DFT results

Within MACE-MPA-0+D3(BJ) (machine-learned potential), LuZnPO (R-3m, no. 166) is found to have a formation energy of -1.99 eV per atom.

Within LAK, ordered Zr$_{0.5}$Ti$_{1.5}$Pd (Amm2, no. 38) (remark: doubtful: it includes the strain energy of another functional's geometry) is found to have a formation energy of -0.34 eV per atom.

CuGa$_3$P$_2$Te$_2$ (P-4m2, no. 115) was studied in PET-MAD-S 1.6 (machine-learned potential), where its formation energy equals -0.41 eV per atom.

ZrRuFeSn (F-43m, no. 216) was studied in DFT-PBEsol, where its formation energy equals -0.43 eV per atom.

Within optB86b-vdW, BaNiRhGe$_2$ (I-4m2, no. 119) is found to have a formation energy of -0.59 eV per atom.

Within DFT (LDA), K$_3$Br$_2$Cl (Cmcm, no. 63) (remark: doubtful: it includes the strain energy of another functional's geometry) is found to have a formation energy of -2.00 eV per atom.

NbV$_2$N (C2/m, no. 12) was studied in DFT-r2SCAN, where its formation energy equals -0.83 eV per atom.

Within vdW-DF2, Hg6ZnS2Se5 (R3m) is found to have a formation energy of -0.11 eV per atom.

Within optB88-vdW, La$_2$Ti$_4$Pd$_3$Rh (Amm2, no. 38) (remark: doubtful: it includes the strain energy of another functional's geometry) is found to have a formation energy of -0.55 eV per atom.

ZrZnGe$_2$ (P4/nmm, no. 129) was studied in DFT (LDA), where its formation energy equals -0.54 eV per atom.

Within DFT-PBEsol, KLiSeO$_4$ (F-43m, no. 216) is found to have a formation energy of -1.44 eV per atom.

IrNiGe$_4$ (P4/mmm, no. 123) was studied in MACE-MPA-0 (machine-learned potential), where its formation energy equals -0.20 eV per atom.

Within DFT-r2SCAN, Cs$_2$PbF$_2$Cl$_2$ (I4/mmm, no. 139) is found to have a formation energy of -2.38 eV per atom.

Within WC, CuAl$_2$PS$_2$ (I-4m2, no. 119) is found to have a formation energy of -0.75 eV per atom.

Within r2SCAN+rVV10, MoNi$_6$Zn (P4/mmm, no. 123) is found to have a formation energy of -0.11 eV per atom.

LiAg$_2$SbS$_4$ (I-4, no. 82) was studied in DFT-r2SCAN, where its formation energy equals -0.47 eV per atom.